DFT results

Formula  Case  Theory  Magnetisation integrated within the AlBr group's atomic spheres at t = 23.21 fs [μB]  Magnetisation integrated within the AlBr group's atomic spheres at t = 46.58 fs [μB]  Magnetisation integrated within the AlBr group's atomic spheres at t = 73.85 fs [μB]  Magnetisation integrated within the AlBr group's atomic spheres at t = 105.02 fs [μB]  Magnetisation integrated within the AlBr group's atomic spheres at t = 147.87 fs [μB]  Magnetisation integrated within the AlBr group's atomic spheres at t = 202.41 fs [μB]
clean Al(110) surface after addition of 4.4 Br/nm²  recoil ejection of AlBr from the surface, 3.15 eV center-of-mass recoil of AlBr along the outward normal, with its Al atom 2.31 Å below the highest atom and 7 Al-Al bonds to the substrate, cell area 0.90 nm², T = 0 K, one trajectory  r2SCAN molecular dynamics  0.00  0.00  0.00  0.00  0.00  0.00